Simulation summary

Ag3Cd2Mg4Y3 (space group No. 44) by r²SCAN → mean distance from Cd to its 8 nearest neighbours 3.045 Å
CdF8H4Sr (space group No. 22) by HSE06 → mean distance from Cd to its 8 nearest neighbours 2.362 Å